Calculated properties

1. α-tin monoxide in P4/nmm, input geometry: Cmca, form 2: rev-vdW-DF2 energy difference ΔE with respect to Cmce (form 1) -118.7 meV per atom
2. Zr2NbCN2 in I4mm: PET-OMat-S (machine-learned potential) formation energy per atom -1.28 eV/atom
3. rhombohedral thallium antimony telluride (TlSbTe$_{2}$) in R$\bar{3}$m: PET-OMat-S (machine-learned potential) bulk modulus B 28 GPa
4. monoclinic Al$_{7}$N$_{8}$Sc in Cm, +3% shear, axes [100] and [001]: DFT-PBEsol (remark: doubtful) harmonic average of the effective mass of holes over crystal directions 0.792 mₑ
5. orthorhombic AlAs$_{2}$In$_{3}$P$_{2}$ in Amm2: PET-OMat-S+D3(BJ) (machine-learned potential) mean atomic volume 25.5 Å³ per atom
6. CrOCl in P2/c: DFT-PBEsol total magnetic moment per atom 0.00 Bohr magnetons per atom
7. MgSnO2 in P21/m, +3.6% shear strain between [001] and [010]: r2SCAN+D3(BJ) E$_{strained}$ − E$_{unstrained}$ 3.998 meV per atom, stress in shear 2.284 GPa
8. hexagonal Ag$_{3}$AuIn$_{2}$ in P$\bar{6}$m2: PBE+D3 average DOS within approximately ±0.2 eV of the Fermi level 0.229 states/eV per atom
9. trigonal CHf$_{2}$N$_{2}$Ti in P3m1: SevenNet-l3i5 (machine-learned potential) (remark: without LO-TO splitting) maximum zone-center phonon frequency (no LO-TO splitting) 562 cm-1
10. orthorhombic GeSiTe$_{8}$Zr$_{2}$ in Pmmm: DFT-r2SCAN mean atomic volume 31.8 Å³ per atom
11. SrGa2Al2 in Imm2: DFT-r2SCAN average DOS within approximately ±0.2 eV of the Fermi level 0.208 states/eV per atom
12. hexagonal C$_{3}$Mo$_{2}$SiZr$_{2}$ in P6$_{3}$mc: PET-MAD-S 1.6 (machine-learned potential) (remark: without LO-TO splitting) maximum zone-center phonon frequency (no LO-TO splitting) 594 cm-1
13. monoclinic C$_{4}$Hf$_{2}$MoZr in C2/m, +3% shear, axes [100] and [010]: SevenNet-0 (machine-learned potential) E$_{strained}$ − E$_{unstrained}$ 5.977 meV per atom, stress in shear 5.272 GPa
14. In$_{2}$Se$_{4}$Sn, 2D slab: DFT-r2SCAN average DOS within approximately ±0.2 eV of the Fermi level 0.264 states/eV per atom
15. InGaSe2, sheet: DFT-r2SCAN (remark: doubtful) electron affinity 4.09 eV
16. tetragonal O$_{6}$Pb$_{2}$SnZr in I4mm: DFT (LDA) computed minimum direct energy gap 2.619 eV